DFT results

otherwise hydrogen-covered 4H-SiC(11-20), reaction SiH2Cl2(g) → SiHCl2* + H* (dissociative adsorption; SiHCl2 goes to the C atom and H to the Si atom) at two bonded surface atoms (bare Si and bare C), surface supercell of 1.07 nm² | r²SCAN+rVV10 | Si-C internuclear distance across the new bond in the optimized product structure 1.91 angstrom | H-Si internuclear distance across the new bond in the optimized product structure 1.47 angstrom
(101)-oriented α-cristobalite SiO₂ with 4.9 single surface silanol groups per square nanometer, etch step (*O)3SiF + CF2(g) → (*O)2SiF-CF2-*O (CF2 inserting into the Si-O back bond), in-plane cell area of 1.63 nm² | r²SCAN+rVV10 | Si–C distance of the newly created bond at the product geometry 1.89 angstrom | O–C distance of the newly created bond at the product geometry 1.35 angstrom